Simulation summary

clean Si(001)-(2×1), reaction Si3H8(g) → SiH(SiH3)2* + H* (dissociative adsorption) at the two atoms of one dimer (bare Si and bare Si), 2.36 nm² supercell / transition-state theory on r²SCAN+rVV10 (remark: this method missed its lab check on barriers) / log10 of the rate coefficient in s⁻¹ for crossing the barrier out of the adsorbed state at 800 °C 11.2 / log10 of the rate coefficient in s⁻¹ for crossing the barrier out of the adsorbed state at 1000 °C 11.4